{"compound": "product complex (PC) for the ligand exchange WH2Cl4(g) + AlH3(g) → WH3Cl3(g) + AlH2Cl(g)", "system": "singlet state", "method": "ωB97X-D3(BJ)", "Al-Cl bond distance (bond that forms during the reaction) [Å]": 2.09, "Al-Cl MBO (bond formed on reaction)": 1.18}